First-principles data

MEAM (force field) predicts that Ti₃Pt (space group Pm3̄n) (biaxial ε_∥ = -1%, (111) plane) has a lowest q = 0 optical phonon frequency ν_opt (minus sign if imaginary) of 105.9 cm^-1.

PBEsol gives Ba2IrO4 (space group I4/mmm) (+3.6% shear strain between [100] and [001]) a lowest q = 0 optical phonon frequency ν_opt (minus sign if imaginary) of 94.40 cm^-1.

PET-OMAD-S (machine-learned potential) gives PbPO2Br (space group I4mm) a lowest q = 0 optical phonon frequency ν_opt (minus sign if imaginary) of -494.3 cm^-1.

r2SCAN gives InB₃Sb₂As₂ (space group Amm2) (biaxial ε_∥ = -1.5%, (001) plane) a lowest q = 0 optical phonon frequency ν_opt (minus sign if imaginary) of 20.35 cm^-1.

r2SCAN predicts that LaPdZnPb2 (space group I-4m2) has a lowest q = 0 optical phonon frequency ν_opt (minus sign if imaginary) of -56.07 cm^-1.

PBEsol predicts that LaZn₄Si₃ (space group P4/mmm) has a lowest q = 0 optical phonon frequency ν_opt (minus sign if imaginary) of 64.47 cm^-1.

HSE06 gives WGeSi (space group Cmmm) a lowest q = 0 optical phonon frequency ν_opt (minus sign if imaginary) of 139.6 cm^-1.

PBEsol predicts that SrCu2O2 (space group I41/amd) has a lowest q = 0 optical phonon frequency ν_opt (minus sign if imaginary) of 51.95 cm^-1, a Tr(κ_L)/3 at 300 K of 2.262 W/(m·K), a κ_L perpendicular to c at 300 K of 2.131 W/(m·K), a lattice contribution to the c-axis thermal conductivity at 300 K of 2.523 W/(m·K) and a directionally averaged lattice thermal conductivity at 300 K without isotope scattering of 2.269 W/(m·K).